Calculated properties

Zn$_{2}$PtMn in Fm$\bar{3}$m by r2SCAN -> interband ε2 (3 eV) 8.2, interband ε2 (5 eV) 7.0
Al$_{8}$AgY$_{2}$ in P4/mmm by r2SCAN -> colour CIELAB (L*) 81, colour CIELAB (a*) -1, colour CIELAB (b*) -5, colour CIELAB (C*) 5
Ni$_{2}$CoZr in P4/mmm by r2SCAN -> bulk modulus 180 GPa
AgNiF2 in R-3m by r²SCAN+U+rVV10 -> nearest neighbours (Ni–F) 1.99 Å, nearest neighbours (Ag–Ag) 2.94 Å
CuMg$_{8}$ in I4/mmm by r2SCAN -> interband ε2 (3 eV) 3.0, interband ε2 (5 eV) 0.80
Ca2TaWO6 in P21/c by r²SCAN+U -> quadrupole coupling size (Ta) 364 MHz, highest NQR line (Ta) 71.6 MHz, field gradient Vzz (W) -3.86 ×10²¹ V/m², field gradient's asymmetry (W) 0.68
Au$_{5}$Rh in Cm by r2SCAN -> mean Bader charge (Rh) 0.16 e, mean Bader charge (Au) -0.03 e
Sn$_{12}$MgLa$_{4}$ in Im$\bar{3}$m by r2SCAN -> energy of formation -0.50 eV per atom